Computed values

Q: What does vdW-DF-C09 give for Cu3VSe3Te (space group R3m, rhombohedral)?
A: The formation energy from the elements is -0.26 eV per atom.

Q: What does MS2 give for TiRhAs (space group F-43m, cubic)?
A: The formation energy from the elements is -0.90 eV per atom.

Q: What does rVV10 give for Li2ReBr2Cl4 (space group P-1, triclinic) (remark: not the ground state)?
A: The formation energy from the elements is -1.29 eV per atom.

Q: What does SevenNet-l3i5 (machine-learned potential) give for AgBiO2 (space group C2/m, monoclinic)?
A: The formation energy from the elements is -0.79 eV per atom.